Computed values

[PBEsol] MgN2 in I4/mmm: density = 2.975 g/cm³, mean distance to the nearest neighbour = 1.550 Å, lattice constant a = 3.278 Å, lattice constant c = 5.437 Å, mean distance from the Mg site to its 10 nearest neighbours = 2.339 Å
[PBEsol] TaSiC2 in P3m1, P3m1 configuration, 12% heteroatomic pairs: density = 7.966 g/cm³, mean distance to the nearest neighbour = 1.962 Å, lattice constant a = 3.210 Å, lattice constant c = 21.78 Å
[rev-vdW-DF2] SnTiMoSe6 in P3m1: density = 6.016 g/cm³, mean distance to the nearest neighbour = 2.614 Å, lattice constant a = 3.590 Å, lattice constant c = 18.20 Å, mean distance from the Ti site to its 6 nearest neighbours = 2.572 Å
[PBE+D3(BJ)] Ta3VSe8 in P3m1: density = 8.271 g/cm³, mean distance to the nearest neighbour = 2.568 Å, lattice constant a = 3.402 Å, lattice constant c = 24.55 Å, mean distance from the Ta site to its 6 nearest neighbours = 2.590 Å
[PBEsol] Ti2ZrNbO8 in P-4m2: density = 5.522 g/cm³, mean distance to the nearest neighbour = 1.971 Å, lattice constant a = 3.467 Å, lattice constant c = 10.20 Å, mean distance from the Nb site to its 4 nearest neighbours = 1.958 Å
[PBE] strontium zirconate in Amm2: density = 5.191 g/cm³, mean distance to the nearest neighbour = 2.172 Å, lattice constant a = 4.158 Å, lattice constant b = 5.881 Å, lattice constant c = 5.936 Å, mean distance from the Sr site to its 5 nearest neighbours = 2.761 Å [measured: SrZrO3 (Pnma): density 5.52 g/cm³ (theoretical (X-ray) density, alternative report)]
[PBEsol] W5Ge3 in I4/mcm: density = 15.73 g/cm³, mean distance to the nearest neighbour = 2.556 Å, lattice constant a = 9.789 Å, lattice constant c = 5.009 Å, mean distance from the W site to its first shell of neighbours = 2.771 Å [measured: a = 6.25, c = 11.72 Å (Cr5B3 type, synthesised at high pressure)]
[PBEsol] rock-salt TiN in Fm-3m, +1.6% uniaxial strain along [001]: density = 5.461 g/cm³, mean distance to the nearest neighbour = 2.098 Å, shortest distance from Ti to its first shell of neighbours = 2.098 Å, longest distance from Ti to its first shell of neighbours = 2.137 Å, mean transverse strain = -0.233 % [measured: unstrained TiN (NaCl type, Fm-3m): density 5.44 g/cm³]
[PBEsol] titanium monoselenide in P6_3/mmc: density = 6.381 g/cm³, mean distance to the nearest neighbour = 2.572 Å, lattice constant a = 3.358 Å, lattice constant c = 6.760 Å, mean distance from the Se site to its 6 nearest neighbours = 2.572 Å [measured: a = 3.571, c = 6.301 Å (B8_1)]
[PBE] SnTeO5 in Pnma: density = 4.152 g/cm³, mean distance to the nearest neighbour = 1.862 Å, lattice constant a = 12.41 Å, lattice constant b = 5.848 Å, lattice constant c = 7.191 Å, mean distance from the Te site to its 4 nearest neighbours = 1.837 Å
[PBE] cubic perovskite HgCsCl3, uniaxial strain ∥ [110]: +0.75%: density = 4.624 g/cm³, mean distance to the nearest neighbour = 2.922 Å, shortest distance from Hg to its first shell of neighbours = 2.695 Å, longest distance from Hg to its first shell of neighbours = 2.707 Å, mean transverse strain = -0.244 %
[PBE+D3(BJ)] PtSSe in P-3m1, P-3m1 order with 12% unlike pairs: density = 9.187 g/cm³, mean distance to the nearest neighbour = 2.461 Å, lattice constant a = 3.673 Å, lattice constant c = 18.94 Å